Computed values

Task: estimate the r2SCAN result for H substituting for O (6-fold site) in A-type Y2O3 (P-3m1) (5.56% H) (remark: doubtful).
Answer: total spin moment ms of the cell 0.000 Bohr magnetons and maximum local spin moment 0.000 Bohr magnetons

Q: What does HSE06 give for a (010) slab of orthorhombic CrNiP (Pnma) (7.0 Å thick) (remark: not the ground state; doubtful: it includes the strain energy of another functional's geometry)?
A: The surface energy σ is 1.69 J m-2.

Task: estimate the r2SCAN result for a neutral Sb vacancy (next to 1 Al, 1 Ga and 2 In) in In3GaAl2Sb6 (P2) (24-atom cell).
Answer: average nearest-neighbor outward relaxation at the defect site -0.064 Å and largest host-atom relaxation distance 0.693 Å

Q: What does rev-vdW-DF2 give for a (110) slab of cubic PdAgZn2 (Fm-3m) (4.3 Å thick) (remark: doubtful: it includes the strain energy of another functional's geometry)?
A: The surface energy σ is 1.08 J m-2.